Computed values

At the optB88-vdW//rev-vdW-DF2 level, Al(Me-amd)I2 adsorbed on Al/Cu-terminated θ-CuAl2(101) (Me-amd: N,N'-dimethylacetamidinate) (remark: the same calculation in rev-vdW-DF2 missed its lab check on binding energies) shows a harmonic free energy of adsorption at 10 Pa (200 °C) of -0.24 eV, a harmonic free energy of adsorption at 10 Pa (300 °C) of 0.08 eV and a harmonic free energy of adsorption at 10 Pa (400 °C) of 0.40 eV.
At the r²SCAN+rVV10//rev-vdW-DF2 level, AlH2Cp adsorbed on Al-terminated D023-ZrAl3(110) (remark: the same calculation in rev-vdW-DF2 missed its lab check on binding energies) shows a harmonic free energy of adsorption at 10 Pa (200 °C) of -1.28 eV, a harmonic free energy of adsorption at 10 Pa (300 °C) of -1.00 eV and a harmonic free energy of adsorption at 10 Pa (400 °C) of -0.72 eV.
According to RPBE//rev-vdW-DF2, AlH2(N(CH3)2) adsorbed on Al/Cu-terminated η2-CuAl(001) (axes b < c < a) (remark: the same calculation in rev-vdW-DF2 missed its lab check on binding energies) has a harmonic free energy of adsorption at 10 Pa (200 °C) of -0.18 eV, a harmonic free energy of adsorption at 10 Pa (300 °C) of 0.10 eV and a harmonic free energy of adsorption at 10 Pa (400 °C) of 0.38 eV.
According to r²SCAN+rVV10//rev-vdW-DF2, SiCl3F adsorbed on Si-terminated HfSi(210) (axes b < c < a) (remark: the same calculation in rev-vdW-DF2 missed its lab check on binding energies) has a harmonic free energy of adsorption at 10 Pa (200 °C) of 0.58 eV, a harmonic free energy of adsorption at 10 Pa (300 °C) of 0.82 eV and a harmonic free energy of adsorption at 10 Pa (400 °C) of 1.06 eV.
At the rev-vdW-DF2 level, CH3Cl(ads) on Rh(100) (remark: this method missed its lab check on binding energies) shows a harmonic free energy of adsorption at 10 Pa (200 °C) of 0.44 eV, a harmonic free energy of adsorption at 10 Pa (300 °C) of 0.65 eV and a harmonic free energy of adsorption at 10 Pa (400 °C) of 0.86 eV.
At the rev-vdW-DF2 level, Al(CH3)2Cl adsorbed on Al/Ru-terminated RuAl(110) (remark: this method missed its lab check on binding energies; some starts fell apart, so it may be short-lived) shows a harmonic free energy of adsorption at 10 Pa (200 °C) of -0.56 eV, a harmonic free energy of adsorption at 10 Pa (300 °C) of -0.29 eV and a harmonic free energy of adsorption at 10 Pa (400 °C) of -0.02 eV.
At the RPBE//rev-vdW-DF2 level, CH2CHCCH adsorbed on the Al-terminated NiAl(100) surface (remark: the same calculation in rev-vdW-DF2 missed its lab check on binding energies) shows a harmonic free energy of adsorption at 10 Pa (200 °C) of -1.38 eV, a harmonic free energy of adsorption at 10 Pa (300 °C) of -1.07 eV and a harmonic free energy of adsorption at 10 Pa (400 °C) of -0.77 eV.
At the optB88-vdW//rev-vdW-DF2 level, NiCl2 adsorbed on the Al-terminated Ni2Al3(10-11) surface (remark: the same calculation in rev-vdW-DF2 missed its lab check on binding energies) shows a harmonic free energy of adsorption at 10 Pa (200 °C) of -4.27 eV, a harmonic free energy of adsorption at 10 Pa (300 °C) of -4.01 eV and a harmonic free energy of adsorption at 10 Pa (400 °C) of -3.75 eV.
At the optB88-vdW//rev-vdW-DF2 level, adsorbed cyclo-CH2CH2CH2CH2CH2CH2CH2CH2 on the (100) surface of iridium (remark: the same calculation in rev-vdW-DF2 missed its lab check on binding energies) shows a harmonic free energy of adsorption at 10 Pa (200 °C) of 0.20 eV, a harmonic free energy of adsorption at 10 Pa (300 °C) of 0.45 eV and a harmonic free energy of adsorption at 10 Pa (400 °C) of 0.70 eV.
According to RPBE//rev-vdW-DF2, adsorbed F atom on HfN(100) with mixed Hf–N termination (remark: the same calculation in rev-vdW-DF2 missed its lab check on binding energies) has a harmonic free energy of adsorption at 10 Pa (200 °C) of -4.98 eV, a harmonic free energy of adsorption at 10 Pa (300 °C) of -4.77 eV and a harmonic free energy of adsorption at 10 Pa (400 °C) of -4.57 eV.
At the rev-vdW-DF2 level, adsorbed cyclo-CH2CH2CH2CH2CH2CH2CH2CH2 on the (111) surface of platinum (remark: this method missed its lab check on binding energies) shows a harmonic free energy of adsorption at 10 Pa (200 °C) of 0.35 eV, a harmonic free energy of adsorption at 10 Pa (300 °C) of 0.60 eV and a harmonic free energy of adsorption at 10 Pa (400 °C) of 0.85 eV.
According to optB88-vdW//rev-vdW-DF2, SiCl3N(C(CH3)(NCH(CH3)2))(CH(CH3)2) adsorbed on Ni/Si-terminated NiSi(010) (axes b < a < c) (remark: the same calculation in rev-vdW-DF2 missed its lab check on binding energies; a lower, chelated state may have been missed) has a harmonic free energy of adsorption at 10 Pa (200 °C) of 0.12 eV, a harmonic free energy of adsorption at 10 Pa (300 °C) of 0.44 eV and a harmonic free energy of adsorption at 10 Pa (400 °C) of 0.77 eV.